At the r2SCAN meta-GGA level, YLu₂Ag₃ (space group #123) shows a formation enthalpy of -0.33 eV per atom.
At the DFT (PBEsol) level, Fe₄PtNi (space group #65) shows a formation enthalpy of -0.04 eV per atom.